DFT results

| crystal | symmetry | method | result |
|---|---|---|---|
| Sc2RuAl3 | R-3m | r²SCAN | optical dielectric constant (real part, 633 nm) -3.6; imaginary relative permittivity (2nk) at 633 nm 16 |
| Rb$_{2}$TcCl$_{2}$F$_{4}$ | #12 | r2SCAN shifted to the HSE06 gap | refractive index n (λ → ∞) 1.63; electronic contribution to the dielectric constant 2.66; refractive index at 589 nm 1.65; birefringence in the long-wavelength limit 0.158; birefringence at a wavelength of 589 nm 0.177; Abbe's number 39 |
| Tl$_{4}$U$_{3}$PuO$_{12}$ | #12 | r2SCAN+U | computed band-gap energy (incl. SOC) 0.99 eV |
| Rb$_{3}$Bi$_{2}$InS$_{6}$ | #12 | r2SCAN+rVV10 | b-axis hole effective mass 0.93 m0; m$_{h}$ at 2° to [100] 0.99 m0; m$_{h}$* (2° from c*) 13 m0 |
| Hf$_{2}$AlSi | #38 | r²SCAN | elastic constant C$_{44}$ 78.0 GPa; elastic constant C$_{55}$ 69.6 GPa; elastic constant C$_{66}$ 151 GPa |
| La$_{2}$Rh$_{2}$Al$_{3}$ | #12 | r²SCAN | optical dielectric constant (real part, 633 nm) -3.1; imaginary relative permittivity (2nk) at 633 nm 17 |
| 2H-WTe2 | P63/mmc | r2SCAN+rVV10 | bandgap pressure coefficient α$_{P}$ -59.7 meV/GPa; computed derivative of the band gap with respect to ln V 2.04 eV; computed volume deformation potential of the minimum direct band gap -0.87 eV; inverse volume compressibility 34.2 GPa |
| Ni$_{7}$PdSi$_{8}$ | #2 | r²SCAN | Ni–Si nearest-neighbor distance 2.24 angstrom; Pd–Si nearest-neighbor distance 2.36 angstrom |